DFT results

[HSE06] AlZn2O2N (Cmc21): lattice thermal conductivity along the most conductive direction at 300 K from the Boltzmann transport equation with HSE06 = 26.83 W m⁻¹ K⁻¹